Crystal, Space group, System, Functional, Remark, Result
zinc-blende SiGe, -, "F(i)–O(i) center, ordered alloy, charge state 0, S = 1/2, approximately Cs symmetry", DD-PBE0 on HSE06 geometries, this charge is never the stable one; sensitive to the k-mesh, net spin magnetization summed over all F sites 0.01 electrons; net spin magnetization summed over all Ge sites 0.59 electrons; net spin magnetization summed over all O sites 0.04 electrons; net spin magnetization summed over all Si sites 0.36 electrons
zircon-type hafnium silicate, -, "F(O)–N(O) center, -1 charge state, S = 1/2, symmetry close to Cs", r2SCAN on HSE06 geometries, this charge is never the stable one, net spin magnetization summed over all F sites 0.00 electrons; net spin magnetization summed over all Hf sites 0.07 electrons; net spin magnetization summed over all N sites 0.07 electrons; net spin magnetization summed over all O sites 0.33 electrons; net spin magnetization summed over all Si sites 0.53 electrons
rutile germania, -, "F(O)–Va(O) center, 0 charge state, S = 1/2, near-C2v symmetry", DD-PBE0 on HSE06 geometries, -, net spin magnetization summed over all F sites 0.03 electrons; net spin magnetization summed over all Ge sites 0.57 electrons; net spin magnetization summed over all O sites 0.40 electrons
hexagonal lanthana, "P-3m1, trigonal", "F(O)–Va(O) center, charge -3, spin 1, on the O site with 6 La at a mean 2.73 Å and the O site with 4 La at a mean 2.39 Å, about C1 symmetry", r2SCAN on HSE06 geometries, the ground state is unsure, net spin magnetization summed over all F sites 0.07 electrons; net spin magnetization summed over all La sites 1.33 electrons; net spin magnetization summed over all O sites 0.60 electrons
HZO, "Pc, monoclinic", "F(O)–La(Hf) center, ferroelectric orthorhombic phase with alternating (001) planes of Hf and Zr, q = -1, S = 1/2, at the O site neighboring 1 Hf and 2 Zr at 2.11 Å on average, near-C1 symmetry", PBEsol on HSE06 geometries, -, net spin magnetization summed over all F sites 0.01 electrons; net spin magnetization summed over all Hf sites 0.17 electrons; net spin magnetization summed over all La sites 0.01 electrons; net spin magnetization summed over all O sites 0.32 electrons; net spin magnetization summed over all Zr sites 0.49 electrons
monoclinic hafnia, -, "F(O)–La(Hf) center, defect charge +1, S = 1/2, O position (3 × Hf, d_avg = 2.08 Å), ~C1 point symmetry", PBEsol on HSE06 geometries, -, net spin magnetization summed over all F sites 0.00 electrons; net spin magnetization summed over all Hf sites -0.02 electrons; net spin magnetization summed over all La sites 0.03 electrons; net spin magnetization summed over all O sites 0.99 electrons
α-quartz silica, -, "Zr(Si)–F(i) center, charge state 0, total spin 1/2, approximate point group C1", r2SCAN on HSE06 geometries, -, net spin magnetization summed over all F sites 0.23 electrons; net spin magnetization summed over all O sites 0.79 electrons; net spin magnetization summed over all Si sites -0.01 electrons; net spin magnetization summed over all Zr sites -0.01 electrons